According to r²SCAN, monoclinic Y2Co2In2C [No. 12] has a ⟨q_Bader⟩(Y) of 1.71 e, a ⟨q_Bader⟩(Co) of -0.27 e, a ⟨q_Bader⟩(In) of -0.69 e and a ⟨q_Bader⟩(C) of -1.49 e.
According to r²SCAN+rVV10, monoclinic MnNbSe4 [No. 10] (remark: metallic, and in good metals electrons carry most of the heat) has a Pugh's ratio B/G of 1.80, a longitudinal sound velocity of 3.26 km s⁻¹, a shear sound velocity of 1.84 km s⁻¹, a Debye velocity of 2.05 km s⁻¹, a TD of 216 K and a κL,min of 0.49 W/m-K.
At the r²SCAN+rVV10 level, monoclinic Tl3Bi2MnSe6 [No. 12] shows a Mn NQCC (absolute value) of 4.66 MHz and a highest ν_NQR(Mn) of 1.40 MHz.
According to r²SCAN, Ba2Ga3Al6 [P-62m] has a formation energy from the elements of -0.3 eV per atom.
According to r²SCAN, hexagonal LaRh6Sb4 [No. 187] has a compression modulus of 163 GPa.
At the r²SCAN level, rhombohedral HfNi3 [No. 166] shows a real part ε1 of the complex permittivity for 633 nm light of 10 and an imaginary part of the dielectric function at 633 nm of 34.
At the r²SCAN level, Ti7As2S2 [Imm2] shows a Ti 3d PDOS at EF (states/eV/Ti atom) of 0.75, an As 4s PDOS at EF (states/eV/As atom) of 0.006, an As 4p PDOS at EF (states/eV/As atom) of 0.066 and a S 3p PDOS at EF (states/eV/S atom) of 0.034.
According to r²SCAN, orthorhombic BaCuTiS3 [No. 63] has a mean Ba Bader volume of 24.9 Å³, a mean Cu Bader volume of 12.0 Å³, a mean Ti Bader volume of 10.4 Å³ and a mean S Bader volume of 25.3 Å³.
According to r²SCAN, orthorhombic NiPt6Sb [No. 69] has an antimony 5p occupation number per atom of 3.2 and a centre of gravity of the occupied Sb 5p states with respect to the Fermi energy of -5.77 eV.
According to r²SCAN+U+rVV10, Fe2(C2O4)(HPO4)2·2H2O [P-1] has an E_above_hull of 31 meV atom⁻¹ and a crystal density of 2.70 g cm⁻³.
According to r²SCAN, K6Au2HgO [C2/m] has a wavelength of the dip in reflectivity of 540 nm and a reflectance at the dip of 18 %.
According to HSE, trigonal MnRhVO6 [No. 163] has a largest unsigned sphere-projected magnetic moment among manganese sites of 2.61 μB.